{"compound": "Ta(N(CH3)2)5 adsorbed on N-terminated ε-TaN(10-11)", "method": "RPBE//rev-vdW-DF2", "remark": "the same calculation in rev-vdW-DF2 missed its lab check; some starts fell apart, so it may be short-lived", "adsorption energy (negative values indicate binding) [eV]": 0.66, "formation energy (reference phases: Ta(s), CH₄(g), NH₃(g), H₂(g)) [eV]": 12.09}
{"compound": "4H-SiC(0001̄) slab with the remaining surface sites capped by H atoms", "system": "reaction CH3* + H* → CH2* + H2(g) (elimination from an adsorbed fragment; the group's H leaves with the other site's H) at two neighbouring top atoms (C-CH3 and C-H), 0.98 nm² cell", "method": "rev-vdW-DF2//r2SCAN+rVV10", "remark": "not checked against measurements", "reaction energy to the separated products [eV]": 3.98, "reaction energy (to the adsorbed products, before desorption) [eV]": 3.90, "desorption energy of the gas-phase product [eV]": 0.08}
{"compound": "V_N near the Si₃N₄/GaN interface on the polar faces of GaN", "system": "6.0 Å into the GaN from interface 2, the N face, (000-1), of GaN against Si3N4, at a site bonded to 4 Ga", "method": "HSE", "remark": "one site in one model; this method missed its lab check", "isotropic Ga-69 hyperfine coupling constant of the atom with the largest spin density, charge state +2 [MHz]": 21.9}
{"compound": "a-In-Zn-O (cation ratio In:Zn = 1:5)", "system": "Zn atom (bonded to 4 O; 3.96 Å from the defect) at an O vacancy holding two H (charge +2; as one H on metal and a hydroxyl; the missing O was bonded to 3 In; nearest metals In at 2.1 Å, In at 2.2 Å, In at 2.9 Å, Zn at 3.5 Å and In at 3.6 Å)", "method": "r²SCAN", "remark": "such values missed their lab check; a learned potential made the glass", "⁶⁷Zn quadrupolar coupling constant C_Q [MHz]": -4.9, "EFG tensor asymmetry": 0.30}